HSE03 run on Yb2GdIn3 (No. 164) finished: calculated band gap = 0.00 eV
PBEsol run on CaO3, (010) thin film, about 9 Å thick, with sulfur in place of the outermost oxygen finished: CBM depth below vacuum = 3.91 eV